Computed values

r2SCAN+U+rVV10 gives Sr3Ni2O5 (Immm) an elastic shear modulus of 79 GPa and an elastic modulus (E) of 196 GPa.

r2SCAN+rVV10 predicts that GeS4Zn2 (I-42m) has an elastic shear modulus of 28 GPa and an elastic modulus (E) of 71 GPa.

GGA-PBEsol predicts that AsHS2 (Pna2_1) has an elastic shear modulus of 10 GPa and an elastic modulus (E) of 23 GPa.

r²SCAN gives Ge4MnRh (I4/mcm) an elastic shear modulus of 38 GPa and an elastic modulus (E) of 102 GPa.

r²SCAN gives Al3GeNi4 (R3) an elastic shear modulus of 88 GPa and an elastic modulus (E) of 226 GPa.

r²SCAN predicts that BaMn3O6 (C2/m) has an elastic shear modulus of 74 GPa and an elastic modulus (E) of 189 GPa.

r2SCAN+rVV10 gives Cu2ZnSnTe3Se (Cm) an elastic shear modulus of 25 GPa and an elastic modulus (E) of 64 GPa.

r²SCAN gives Se2SiY3 (Immm) an elastic shear modulus of 51 GPa and an elastic modulus (E) of 126 GPa.

r2SCAN+rVV10 predicts that Bi2Rb5Sb2 (C2/m) has an elastic shear modulus of 8 GPa and an elastic modulus (E) of 20 GPa.

r²SCAN predicts that YZrNi2P2 (P-3m1) has an elastic shear modulus of 91 GPa and an elastic modulus (E) of 228 GPa.

r²SCAN gives Ca2LaO6Ta (Pc) an elastic shear modulus of 67 GPa and an elastic modulus (E) of 174 GPa.

r²SCAN gives Au4Cr (I4/m) an elastic shear modulus of 38 GPa and an elastic modulus (E) of 104 GPa.